When a Ga atom (bonded to 4 O; 3.92 Å from the defect) at an O vacancy (charge 0; the missing O was bonded to 2 Ga and 1 Zn; nearest metals Ga at 1.5 Å, Ga at 1.6 Å, Zn at 2.4 Å, Zn at 3.1 Å and Ga at 3.2 Å) in amorphous Ga-Zn oxide (Ga:Zn = 2:1) is calculated with HSE06 on r2SCAN geometries (remark: such values missed their lab check; a learned potential made the glass), the quadrupole coupling C_Q of ⁷¹Ga is -14.9 MHz.